Calculated properties

scheelite LuNbO4 (I41/a) was studied in r2SCAN meta-GGA, where its vibrational free energy (50 K) equals 67 meV/atom, its vibrational free energy (100 K) equals 65 meV/atom, its vibrational free energy (200 K) equals 55 meV/atom, its vibrational free energy (298 K) equals 37 meV/atom, its vibrational free energy (600 K) equals -53 meV/atom and its vibrational free energy (1000 K) equals -227 meV/atom.

tetragonal CaHf(AsO4)2 (I-4m2) was studied in r2SCAN meta-GGA, where its vibrational free energy (50 K) equals 75 meV/atom, its vibrational free energy (100 K) equals 74 meV/atom, its vibrational free energy (200 K) equals 65 meV/atom, its vibrational free energy (298 K) equals 50 meV/atom, its vibrational free energy (600 K) equals -31 meV/atom and its vibrational free energy (1000 K) equals -193 meV/atom.